First-principles data

Calculations on an unsupported 6-cation-layer HfO₂ (101) slab cleaved from the tetragonal P42/nmc phase (indexed on a 3.6 × 3.6 × 5.2 Å cell, bare, doped with 1 Ce for Hf per 45 Å² cell, dopants in the outermost cation layer) with one-shot HSE06 on r²SCAN+rVV10 orbitals and geometries (remark: the same calculation in r2SCAN+rVV10 missed its lab check; the doped film is only metastable) yield a segregation energy from the film's middle (negative if favorable) of -1.078 eV per Ce.